formula  case  theory  distance from the Zr atom to its nearest neighbour, S (charge +2) [Å]  displacement of the Zr atom from the lattice site (charge +2) [Å]
galena (PbS)  zirconium incorporated on the lead sublattice  r²SCAN+rVV10  2.61  0.01